PbRh₄Sr₄Si₃ in I4mm by PET-MAD-S 1.6 (machine-learned potential) (remark: doubtful: it relaxed to a cell whose proportions differ from the given one's by over 8%) → bulk modulus 45 GPa
TaCuAuAgTe₄ in P222 by HSE06 hybrid DFT → volume 30.9 Å³/atom